DFT results

## C11b MoSi2 (112)[1-10] symmetric tilt GB with Mn on Mo sites, solute coverage 2.44 atoms/nm²
DFT-r2SCAN results
remark: the functionals differ on the solute's moment
magnetic moment of the Mn solute: 1.42 μB

## CH4 adsorbate on a bare β-Si3N4(0001) slab, associative (non-dissociative) adsorption at 0.67 nm⁻²
ωB97M-V//r2SCAN+rVV10 results
remark: not checked against measurements; the surface is metastable, as it has a lower form; at best metastable, as a reacted form is lower in r2SCAN+rVV10
adsorption energy (negative if bound): -0.41 eV

## zincblende AlN with 4.17% of the cations replaced by Ca and 4.17% of the anions by O, no applied stress, one SQS realization with cell contents Al46Ca2N46O2
r2SCAN+rVV10 results
remark: not checked against measurements
lattice constant a: 4.395 Å

## gaseous Zn(NiPr2)⁺, triplet, cation of: (diisopropylamido)zinc
ωB97M-V//ωB97X-D3(BJ) results
remark: the singlet is spin-contaminated, so the true gap may differ much; a ground state's spin is unsure; the ion is at best metastable
electronic energy of the singlet relative to the triplet: 0.13 eV

## clean Cu(111), reaction Hf(NMe2)4 → Hf(NMe2)3* + NMe2* (Hf(NMe2)4 = tetrakis(dimethylamido)hafnium) at a full inhibitor layer of diethyl sulfide (bound by Et2S → C4H9S* + ½ H2; 2.7 per nm²), less one molecule per cell,, cell footprint 1.48 nm², gas pressure set to 10 Pa
transition-state theory on rev-vdW-DF2//r2SCAN+rVV10 results
remark: not checked against measurements; an unconfirmed saddle; the inhibitors move aside, over an unknown barrier; the product can fall back, so it assumes a further step that takes 1 s; with estimated vibrations
log10 of the net rate per site in s⁻¹, ignoring competing reactions (150 °C): -22.4
log10 of the net rate per site in s⁻¹, ignoring competing reactions (250 °C): -21.6
log10 of the net rate per site in s⁻¹, ignoring competing reactions (350 °C): -21.1

## the reaction RuO4* → RuO3* + O* on Ru(0001) precovered with 11.8 H per nm², 1.02 nm² cell
harmonic transition-state theory on r2SCAN+rVV10//rev-vdW-DF2 results
remark: the same calculation in rev-vdW-DF2 missed its lab check on clean surfaces' barriers; it may split as it lands; may be too fast, as any rise to the separated fragments isn't counted
log10 of the forward rate constant in s⁻¹ (200 °C): 9.4
log10 of the forward rate constant in s⁻¹ (300 °C): 9.9
log10 of the forward rate constant in s⁻¹ (400 °C): 10.3

## alpha-gallium mononitride, Al(Ga)-V(Ga), charge -2, spin 1/2, about C1 symmetry, nucleus: Al with 4 N at 1.80 to 1.92 Å, part of the defect, 3.88 Å from the atom with the most spin
PBEsol on HSE06 geometries results
remark: the isotropic part lacks core polarization
isotropic ²⁷Al hyperfine coupling a: -2.31 MHz
axial ²⁷Al hyperfine coupling b (A∥ = a + 2b): 0.22 MHz

## one Sc atom on free-standing monolayer h-BN with a six-atom hole (one ring), where it lands, in a periodic sheet of 66 atoms
HSE06+rVV10 on r2SCAN+rVV10 geometries results
highest filled level relative to the vacuum (on the atom's side): -5.26 eV
lowest empty level relative to the vacuum (on the atom's side): -2.97 eV

## GaMe3 adsorbed on bare Si0.5Ge0.5(100), with buckled dimers (p(2×2)), coverage 0.82 per nm², reacted: split into GaC2H6 (on Ge) and CH3 (on Si), 1 Ga-C bond opened
r2SCAN+rVV10 results
remark: one random arrangement of the alloy
nonlocal dispersion term of the adsorption energy: -0.34 eV

## Si(110), with one H on each top Si atom, etch step (*Si)(*SiH)2Si(OH) + HF(g) → (*Si)(*SiH)SiF(OH) + *SiH2 (HF breaking the Si-Si chain bond), 1.25 nm² cell
transition-state theory on rev-vdW-DF2//r2SCAN+rVV10 results
remark: r2SCAN+rVV10 missed its lab check on barriers
log10 of the rate of crossing the barrier in s⁻¹ (from the gas at 1 Torr, per free site, 25 °C): -18.6
log10 of the rate of crossing the barrier in s⁻¹ (from the gas at 1 Torr, per free site, 250 °C): -9.5
log10 of the rate of crossing the barrier in s⁻¹ (from the gas at 1 Torr, per free site, 600 °C): -4.5
log10 of the rate constant of crossing the barrier in s⁻¹ (from the adsorbed state, 25 °C): -15.8
log10 of the rate constant of crossing the barrier in s⁻¹ (from the adsorbed state, 250 °C): -4.0
log10 of the rate constant of crossing the barrier in s⁻¹ (from the adsorbed state, 600 °C): 2.4

## single Re atom on freestanding monolayer h-BN with one B vacancy
HSE06+rVV10 on r2SCAN+rVV10 geometries results
remark: the same calculation in r2SCAN+rVV10 missed its lab check
energy relative to an adatom on the pristine sheet (at its deepest site): -8.88 eV
energy relative to an adatom on the pristine sheet (at the transition state for passing through): -7.74 eV

## gaseous SiH(OMe), name: hydrido(methoxo)silicon
CCSD(T)//ωB97X-D3(BJ) results
remark: not checked against measurements
vertical ionization energy: 9.02 eV
adiabatic ionization energy: 8.47 eV
vertical electron affinity: 0.16 eV
adiabatic electron affinity: 0.36 eV
anion vertical detachment energy: 0.50 eV

## *CCO → *C2 + *O over Ni(111)
r2SCAN+rVV10//rev-vdW-DF2 results
remark: the same calculation in rev-vdW-DF2 missed its lab check
activation barrier from the adsorbed reactant: 2.19 eV

## α-Al2O3 (R-3c), Ni on Al's site, charge -1, 2 unpaired electrons, no free-carrier scattering, 1e20 defects/cm³, averaged over directions
r2SCAN + T-matrix and Boltzmann transport results
remark: this method missed its lab check on dopants that give free carriers; the defect's scattering is probably a little low; leaves out scattering by the defect's spin or reorientation
reduction of the lattice thermal conductivity at 300 K: 15 %
added thermal resistivity at 300 K: 4.3 m K/kW

## gallia (Ga2O3) (No. 12), β-Ga2O3 structure, b < c < a, β = 104°, (100)[011] shear, other stress components relaxed
DFT-r2SCAN results
shortest Ga-O distance (among the unstrained crystal's neighbours, at the highest stress): 1.84 Å
longest Ga-O distance (among the unstrained crystal's neighbours, at the highest stress): 2.19 Å

## H2O adsorbed on an amorphous HfO2 surface carrying 6.7 F per nm², associative (non-dissociative) adsorption at 0.84 nm⁻²
r2SCAN+rVV10 results
remark: one small patch, and a learned potential made the glass; the surface is metastable, as it has a lower form; a bond of the surface opens
shortest bond from adsorbate O to surface Hf: 2.25 Å
shortest hydrogen bond (O-H···F, from the adsorbate's H to the acceptor): 1.61 Å
largest change in O-H bond length on adsorption: 0.029 Å

## Pb-substituted m-phase Hf0.5Zr0.5O2 (P21/c) with a Pb cation fraction of 3.12% and a compensating O-vacancy fraction of 1.56%, no applied stress, one SQS realization with cell contents Zr16Hf15PbO63
DFT-HSE06 results
mean static permittivity (at fixed strain): 18.7
lowest principal static permittivity (at fixed strain): 16.0
middle principal static permittivity (at fixed strain): 19.6
highest principal static permittivity (at fixed strain): 20.6

## gas-phase reaction Si2Cl6 + HF → Si(SiCl3)FCl2 + HCl
PBE0-D3(BJ) results
reaction enthalpy at 298 K: -34.1 kJ/mol
reaction entropy at 298 K and 1 bar: 18 J/(mol K)

## zinc-blende GaAs (F-43m), interstitial Mo
DFT-HSE06 results
remark: a lower state may be missing; this method missed its lab check
highest stable charge: 2 e
lowest stable charge: 0.00 e

## perovskite-type CaTiO3, (111) film at +2% biaxial strain, space group Pc, pseudocubic axes a ≤ b ≤ c
PBEsol on r2SCAN+rVV10 geometries results
remark: not checked against measurements
mean Born effective charge of Ca along a: 2.45 e
mean Born effective charge of Ca along b: 2.45 e
mean Born effective charge of Ca along c: 2.43 e
mean Born effective charge of Ti along a: 6.75 e
mean Born effective charge of Ti along b: 6.75 e
mean Born effective charge of Ti along c: 6.52 e

## 4H-carborundum, N(i)-N(i), 4H polytype, charge -2, Cs symmetry, local vibrational mode: the 2nd highest of 6 found about its light atoms, mainly a stretch of C-N
DFT-r2SCAN results
remark: further local modes may be missing
harmonic wavenumber: 1133 cm-1
harmonic wavenumber (¹⁵N in place of ¹⁴N at both of the defect's N): 1114 cm-1
harmonic wavenumber (¹³C in place of ¹²C at a C 1.44 Å from the defect's N): 1116 cm-1

## V_O in amorphous In-Ga-Zn-O (In:Ga:Zn = 1:2:1 at. ratio), simulation cell of 171 atoms, sample ID 3
HISS + transition-state theory with r2SCAN prefactors results
remark: a learned potential made the glass; not checked against measurements; the highest saddle's energy is only estimated; corrected for the glass's own relaxation
log10 of the defect's diffusivity in cm²/s (at 100 °C, Fermi level at the conduction band minimum, with trapping at charge 0): -32.5
log10 of the defect's diffusivity in cm²/s (at 200 °C, Fermi level at the conduction band minimum, with trapping at charge 0): -25.9
log10 of the defect's diffusivity in cm²/s (at 300 °C, Fermi level at the conduction band minimum, with trapping at charge 0): -21.5
log10 of the defect's diffusivity in cm²/s (at 400 °C, Fermi level at the conduction band minimum, with trapping at charge 0): -18.5

## TaPt3 (Pmmn), r2SCAN structure, axes a < c < b
LAK + Boltzmann transport with a constant mean free path results
remark: the same calculation in r2SCAN missed its lab check; so anisotropic that a polycrystal's value can lie far from the mean
ordinary weak-field Hall coefficient at 295 K (negative if electron-like) (field along a): 3.74 ×10⁻¹⁰ m³/C
ordinary weak-field Hall coefficient at 295 K (negative if electron-like) (field along b): -0.683 ×10⁻¹⁰ m³/C
ordinary weak-field Hall coefficient at 295 K (negative if electron-like) (field along c): 0.712 ×10⁻¹⁰ m³/C
ordinary weak-field Hall coefficient at 295 K (negative if electron-like) (averaged over directions): 1.26 ×10⁻¹⁰ m³/C

## AlHI2 adsorbed on the (100) facet of RuAl with Al as the terminating layer
RPBE//rev-vdW-DF2 results
remark: the same calculation in rev-vdW-DF2 missed its lab check on binding energies
harmonic free energy of adsorption at 10 Pa (200 °C): -0.58 eV
harmonic free energy of adsorption at 10 Pa (300 °C): -0.30 eV
harmonic free energy of adsorption at 10 Pa (400 °C): -0.03 eV

## electron-impact dissociative attachment of Al(O)H gas forming AlH and O⁻
CCSD(T)//ωB97X-D3(BJ) results
remark: not checked against measurements
thermochemical threshold energy at 0 K: 3.82 eV

## gas-phase F-loss channel [GeF2]⁺ → [GeF]⁺ + F
ωB97M-V//ωB97X-D3(BJ) results
remark: not checked against measurements
dissociation energy at 0 K: 1.53 eV

## Al(CH3CH(CH2)CH3)I2/Al3Ta(110) (Al-terminated)
rev-vdW-DF2 results
remark: this method missed its lab check on binding energies
harmonic free energy of adsorption at 10 Pa (200 °C): -0.88 eV
harmonic free energy of adsorption at 10 Pa (300 °C): -0.59 eV
harmonic free energy of adsorption at 10 Pa (400 °C): -0.30 eV

## P42/nmc HfO2 containing 3.12 cation% La, 3.12 cation% Al and compensating vacancies on 1.56% of O sites, no applied stress, one SQS realization with cell contents Hf30LaAlO63
r2SCAN+rVV10 results
remark: the tetragonal cell is distorted, and is tetragonal only on average
volume per cation site: 33.02 Å³

## RuCl(CO)2* → Ru(CO)2* + Cl* on Ru/Si-terminated RuSi(110) with the CsCl structure
r2SCAN+rVV10//rev-vdW-DF2 results
remark: the same calculation in rev-vdW-DF2 missed its lab check; the saddle is mainly another motion than the bond's breaking
activation barrier from the adsorbed reactant: 0.38 eV

## gaseous TiCl3(NH2), name: amidotrichlorotitanium
ωB97M-V without VV10//ωB97X-D3(BJ) results
remark: not checked against measurements
mean static electronic polarizability: 13.3 Å³

## the gas-phase dissociative electron attachment e⁻ + Ru(C6H6)(C4H6) → Ru(C6H6)⁻ + 1,3-C4H6, ligand: butadiene
ωB97M-V//ωB97X-D3(BJ) results
remark: not checked against measurements
thermochemical threshold energy at 0 K: 3.10 eV

## OH-terminated a-WO3 (4.1 OH/nm²) as a model for tungsten native oxide, reaction O-[C3H9Si]* + HfCl4 → O-HfCl3* + [C3H9Si]Cl at a full inhibitor layer of (dimethylamino)trimethylsilane (bound by SiMe3(NMe2) + H* → SiC3H9* + C2H7N; 2.7 per nm²), less one molecule per cell,, 1.46 nm² supercell
optB88-vdW//r2SCAN+rVV10 results
remark: not checked against measurements; one patch of a glass that a learned potential made
transition-state energy (relative to the separated reactants): 0.76 eV
activation barrier (from the adsorbed state): 1.97 eV
reaction energy (from the separated reactants to the adsorbed products): -0.93 eV
reaction energy (from the separated reactants to the separated products): -0.24 eV